{"formula": "Cd3Hg2STe4", "sg": "No. 160", "xc": "PET-OMAD-S (machine-learned potential)", "elastic constant C44 [GPa]": 10.94, "Poisson's ratio (Hill average)": 0.363, "longitudinal speed of sound in a polycrystal [km/s]": 2.997, "transverse speed of sound in a polycrystal [km/s]": 1.390, "elastic Debye temperature [K]": 146.2}
{"formula": "Cu8NiPt3", "sg": "No. 164", "xc": "PET-OMat-S (machine-learned potential)", "elastic constant C44 [GPa]": 50.62, "Poisson's ratio (Hill average)": 0.329, "longitudinal speed of sound in a polycrystal [km/s]": 4.540, "transverse speed of sound in a polycrystal [km/s]": 2.290, "elastic Debye temperature [K]": 326.4}
{"formula": "Br5In2K3", "sg": "No. 139", "xc": "PET-OMat-S (machine-learned potential)", "elastic constant C44 [GPa]": 4.47, "Poisson's ratio (Hill average)": 0.298, "longitudinal speed of sound in a polycrystal [km/s]": 2.718, "transverse speed of sound in a polycrystal [km/s]": 1.458, "elastic Debye temperature [K]": 144.7}
{"formula": "Al3La3Si2Zn", "sg": "No. 189", "xc": "PET-OMat-S (machine-learned potential)", "elastic constant C44 [GPa]": 56.44, "Poisson's ratio (Hill average)": 0.282, "longitudinal speed of sound in a polycrystal [km/s]": 4.731, "transverse speed of sound in a polycrystal [km/s]": 2.608, "elastic Debye temperature [K]": 306.4}